Simulation summary

According to HSE06, Ba3Br5Cl in Amm2 (remark: doubtful: it includes the strain energy of another functional's geometry) has a formation energy referenced to the P-62m phases of BaBr2 and BaCl2 of 20.26 meV/atom.